First-principles data

LiSbF6 (space group R-3) was studied in r2SCAN+rVV10, where its formation energy equals -2.78 eV atom⁻¹.
Within r2SCAN, ilmenite FeTiO3 (space group R-3) is found to have a net magnetization of 0.80 μ_B/atom.
Sc2InC (space group P63/mmc) was studied in PBEsol, where its resistivity of a square wire of width 8 nm at 300 K equals 33.1 μΩ-cm.
Within PET-MAD, in a cluster expansion on structures that the potential relaxed and DFT didn't, B2 ScIr (space group Pm-3m) (pair: Ir Sc) is found to have a cluster-expansion antisite content at 1000 K based on a machine-learning force field of 0.0 %.
Sr3Mg2Au2Te2 (space group R-3m) was studied in r2SCAN+rVV10, where its hyperbolic bandwidth equals 0.19 eV, its C*ab equals 10, its perceptual lightness L* equals 74, its a* value equals -5, its CIELAB yellow-blue coordinate b* equals 9 and its minimum principal-axis plasma energy ħω_p,min equals 0.21 eV.
HfH (space group P42/mmc) was studied in r2SCAN, where its intraband plasma energy at the r2SCAN level equals 4.17 eV, its electrical resistivity of a square nanowire 8 nm wide at 300 K (r2SCAN) equals 19.1 μΩ-cm, its r2SCAN electron-phonon resistivity at 77 K in the Ziman approximation equals 4.19 μΩ-cm, its r2SCAN phonon-limited TCR at 300 K equals 0.35 % per K, its Drude relaxation time at 300 K (r2SCAN) equals 12.7 fs and its ρ_max/ρ_min over crystal directions equals 2.72.
HgSb2S4 (space group C2/m) was studied in r2SCAN+D4, where its mass density equals 4.76 g/cm³ and its energy above the lowest-energy combination of other phases equals 39 meV per atom.
AlPS4 (space group P222) was studied in r2SCAN, where its largest principal effective mass of holes equals 4.39 mₑ, its splitting between the top two valence bands at the VBM equals 0.80 eV, its smallest splitting between the lowest and next conduction bands near the conduction band minimum equals 0.06 eV, its minimum splitting between the top two valence bands near the VBM equals 0.65 eV and its limited electron density-of-states effective mass (r2SCAN) equals 3.18 mₑ.